[r²SCAN] monoclinic Cs3KAu3 (C2/m, no. 12): average QTAIM charge of Cs = 0.68 e, average QTAIM charge of K = 0.71 e, average QTAIM charge of Au = -0.89 e
[r²SCAN] tetragonal BaRh2Si2 (I4/mmm, no. 139): barium 5p occupation number per atom = 6.0, occupied Ba 5p band centre relative to EF = -13.75 eV, rhodium 4d occupation number per atom = 8.4, occupied Rh 4d band centre relative to EF = -3.41 eV, silicon 3p occupation number per atom = 2.9, occupied Si 3p band centre relative to EF = -3.39 eV